Within DFT (r2SCAN), a neutral Al vacancy in ScGa2AlN4 in Cmmm (32-atom cell, from the pure elements) is found to have an energy of formation of 8.87 eV.
Within MS-PBEl, a neutral He interstitial in Cr2Rh3 in I4/mmm (25-atom cell) is found to have a DOS within ~0.4 eV of EF of 0.928 states/eV per atom.
Within PBEsol+D3(BJ), Rb2HgO2 in I4/mmm (remark: doubtful: it includes the strain energy of another functional's geometry) is found to have a formation energy from the elements of -1.13 eV/atom.
A neutral S antisite on the Te site in ordered Mg₀.₅Cd₀.₅S₀.₅Te₀.₅ in Pmm2 (32-atom supercell, elemental reference states) was studied in vdW-DF2, where its energy of formation equals -1.05 eV.
Within DFT (PBEsol), a neutral Mo vacancy (15-fold site) in Mo4Fe3 in Cmmm (42-atom cell, Fe-rich) (remark: doubtful) is found to have an energy of formation of 3.57 eV.
Al substituting for Ga in Ga4SnSb2Te in I-42m (1 in 16) was studied in WC (remark: doubtful: the k-points may have missed a band edge, or a crossing of bands), where its theoretical energy separation between the highest filled and lowest empty states equals 0.000 eV.
Within SevenNet-0 (machine-learned potential), the (100) B1 La1 S3 surface in P2₁/m (thickness t = 5.0 Å) is found to have a surface energy γ of 0.17 J/m^2.
Within hybrid DFT (HSE06), Ge substituting for P (site 2 of 2) in Cu3P2O8 in R3 (1 in 4) (remark: not the ground state) is found to have a theoretical largest energy gap near the Fermi level of 1.627 eV, a theoretical energy separation between the highest filled and lowest empty states of 1.030 eV, a total spin magnetic moment of the cell of 3 μ_B and a largest on-site spin moment of 0.746 μ_B.
Pt substituting for Rh (site 1 of 3) in Ru₄Rh₃Co₅ intermetallic in P3m1 (8.33% Pt substitution) was studied in DFT (r2SCAN), where its a-axis length equals 2.652 Å, its c lattice constant equals 24.94 Å, its average distance from the dopant site to its 12 nearest neighbors equals 2.665 Å and its per-atom volume change ΔV/V0 equals 0.260 %.
H4 I2 O2 V1 in C2/m was studied in hybrid DFT (HSE06), where its magnetization M equals 0.33 μB per atom.
Pb substituting for Al in HfTi3Al2 in P-3m1 (1 in 12) was studied in r²SCAN+rVV10, where its ΔE_sub equals 0.67 eV.
Within r²SCAN+D3(BJ)-ATM, N substituting for S in 1T-NbS2 in P-3m1 (1 in 18) is found to have a DOS within ~0.4 eV of EF of 0.426 states/eV per atom.
A neutral native O interstitial in As2 Ca1 Ga2 O7 in R32 (36-atom supercell, elemental reference states) was studied in SevenNet-0+D3(BJ) (machine-learned potential), where its energy of formation equals -1.21 eV.
Within DFT (r2SCAN), Ta3Co in Pm-3n is found to have a DOS within ~0.4 eV of EF of 0.678 states/eV per atom.
Within MACE-MPA-0 (machine-learned potential), Re substituting for In in TiAl3-type Pd3In in I4/mmm (1 in 8) is found to have a ΔE_sub of 2.37 eV.
Within PET-OMat-S+D3(BJ) (machine-learned potential), zinc silver selenide (Zn₈AgSe₉) in P1 (near pair) is found to have a pairwise interaction energy ΔE_int (positive = repulsive) of 0.478 eV.
Within hybrid DFT (HSE06), a neutral vacancy on the Ge sublattice in Ge1 Si1 Sn1 in P-3m1 (24-atom supercell, elemental reference states) (remark: doubtful: it includes the strain energy of another functional's geometry) is found to have an energy of formation of 0.20 eV.
the (001) Cd1 Hg2 O6 Se1 surface in P-1 (thickness t = 13.9 Å) was studied in DFT (PBEsol), where its surface energy γ equals 0.25 J/m^2.
Within hybrid DFT (HSE06), Rb3 S2 Se2 Ta1 in Fmm2 is found to have a formation energy from the elements of -1.32 eV/atom.
Within DFT (PBEsol), a (100) slab of cobalt silicide (CoSi) in P2₁/c (thickness t = 7.6 Å) is found to have a DOS within ~0.2 eV of EF of 0.500 states/eV per atom.
A (110) slab of Ni₃AgAl₄ intermetallic in P4/mmm (thickness t = 8.1 Å) was studied in r²SCAN+rVV10 (remark: doubtful), where its DOS within ~0.2 eV of EF equals 0.490 states/eV per atom.
Within HSE06+D3(BJ), a neutral vacancy on the S sublattice (next to 2 Mo and 1 Nb) in Mo1 Nb1 S2 Se2 in Pmm2 (24-atom host supercell) is found to have a DOS within ~0.4 eV of EF of 0.303 states/eV per atom.
Within hybrid DFT (HSE06), the (10-10) surface of La4Au2Ag3 in P-3m1 (8.8 Å film) is found to have a DOS within ~0.2 eV of EF of 0.664 states/eV per atom.
Within DFT (r2SCAN), a (101) slab of Ta₃IrRh₂ intermetallic in P4/mmm (thickness t = 5.5 Å) is found to have a DOS within ~0.2 eV of EF of 0.935 states/eV per atom.